formula  symmetry  method  dNN(S–S) [Å]  minimum samarium–sulfur bond distance d_min [Å]  minimum rubidium–sulfur bond distance d_min [Å]
RbS4Sm  P4/nbm  r2SCAN+rVV10  2.10  2.90  3.41